First-principles data

LaAu2Sn (space group P6_3/mmc) by r2SCAN => shear modulus 24.9 GPa, Young's modulus E 68.1 GPa, Poisson's coefficient ν 0.37, mass per unit volume 11.2 g/cm3, inverse volume compressibility 83.3 GPa, universal anisotropy index A^U 0.36